DFT results

| crystal | space group | case | functional | remark | result |
|---|---|---|---|---|---|
| RhPtTi2 | P4/mmm | - | GGA-PBEsol | - | resistivity times mean free path, ρλ (in the basal plane) 6.242 10⁻¹⁶ Ω m²; resistivity times mean free path, ρλ (along c) 6.388 10⁻¹⁶ Ω m² |
| LaBiAl2O6 | R32 | - | WC | - | calculated band gap 2.54 eV |
| Fe2CoNi | Pmmm | ε_biax = -1% in the (001) plane | EAM (force field) | - | energy relative to the unstrained cell 2.013 meV/atom; mean in-plane stress, positive in tension -2.910 GPa |
| Ga2TiO5 | C2/c | -0.8% uniaxial strain along [010] | GGA-PBE | - | longest distance from O to its first shell of neighbours 2.096 Å; mean transverse strain 0.287 % |
| B2 ZrRu | - | - | optB88-vdW | without LO-TO splitting | highest zone-center phonon 180 cm⁻¹ |
| ordered Si0.125Ge0.875 | P3m1 | uniaxial [0001] strain of -4.5% | PET-OMAD-S (machine-learned potential) | - | lowest optical phonon at the zone centre (negative if imaginary) 50.28 cm⁻¹ |
| Fe2CoPtNi8 | Amm2 | uniaxial [001] strain of -2.4% | PET-OMat-S (machine-learned potential) | - | energy relative to the unstrained cell 5.489 meV/atom; uniaxial stress, positive in tension -6.721 GPa |
| ordered Sn0.25Ge0.75Se | C2/m | - | PET-MAD-S 1.6 (machine-learned potential) | - | shear modulus (Hill average) 32.51 GPa; Young's modulus (Hill average) 80.34 GPa; Poisson's ratio (Hill average) 0.235; longitudinal speed of sound in a polycrystal 4.063 km/s; transverse speed of sound in a polycrystal 2.390 km/s; elastic Debye temperature 274.2 K |
| 2H-WSe2 | P63/mmc | - | DFT-LDA | - | lowest optical phonon at the zone centre (negative if imaginary) 28.36 cm⁻¹ |
| ZrTi2N3 | P2/m | - | PET-OMAD-S (machine-learned potential) | - | volume 10.2 Å³ per atom |
| ordered CoNiGe0.5Si1.5 | Pm | uniaxial [001] strain of +1% | MACE-MPA-0 (machine-learned potential) | - | volume 12.3 Å³ per atom |
| orthorhombic perovskite BaTiO3 | - | ε_biax = +1.2% in the (001) plane | PET-MAD-S 1.6 (machine-learned potential) | - | energy relative to the unstrained cell 3.757 meV/atom; mean in-plane stress, positive in tension 3.741 GPa |
| Cd2SSe | P3m1 | +0.75% uniaxial strain along [0001] | PET-OMAD-S (machine-learned potential) | - | energy relative to the unstrained cell 0.263 meV/atom; uniaxial stress, positive in tension 0.447 GPa |
| PbIrPAs | P3m1 | -2% biaxial strain in the (0001) plane | DFT-LDA | - | density of states within about 0.2 eV of the Fermi level 0.441 states/eV per atom; mean Fermi velocity 6.521 10⁵ m/s |
| LiInO2 | I41/amd | +3% biaxial strain in the (001) plane | PBEsol+D3(BJ) | - | electron effective mass 0.31 electron masses |
| TaW2Mo3N6 | P3m1 | ε_biax = +0.75% in the (11-20) plane | GGA-PBE | - | density of states within about 0.4 eV of the Fermi level 0.703 states/eV per atom; energy relative to the unstrained cell 1.583 meV/atom; mean in-plane stress, positive in tension 2.765 GPa |
| CaPbNb2O6 | Amm2 | - | MACE-MPA-0 (machine-learned potential) | without LO-TO splitting | highest zone-center phonon 541 cm⁻¹ |
| PbSiCl6 | P312 | +1.5% shear strain between [11-20] and [0001] | PBE+D3(BJ) | - | calculated smallest direct gap 3.591 eV |
| Hf2GeNbO8 | Amm2 | - | revTPSS | - | density of states within about 0.4 eV of the Fermi level 0.111 states/eV per atom |
| ordered Ge1.5Si1.5N4 | Cc | ε_biax = +1.2% in the (001) plane | GGA-PBE | doubtful | hole mass (harmonic mean over directions) 1.335 m_e |
| CoPdNi | P3m1 | - | EAM (force field) | - | elastic constant C44 49.02 GPa; Poisson's ratio (Hill average) 0.344; longitudinal speed of sound in a polycrystal 4.873 km/s; transverse speed of sound in a polycrystal 2.377 km/s; elastic Debye temperature 342.1 K |
| ordered Sn0.5Si0.5 | Pmma | ε_biax = -3% in the (010) plane | GFN1-xTB (tight binding) | - | volume 26.5 Å³ per atom |
| CoFe2Pt | P4/mmm | - | GGA-PBE | not the ground state | density of states within about 0.4 eV of the Fermi level 1.101 states/eV per atom; largest spin moment on one atom 2.640 μB |
| hexagonal HfB2 | - | uniaxial [0001] strain of +1.6% | r²SCAN | without LO-TO splitting | highest zone-center phonon 833 cm⁻¹ |